HSE06's form run on B1 magnesia finished: EXX fraction α set by Koopmans' condition = 47.5 %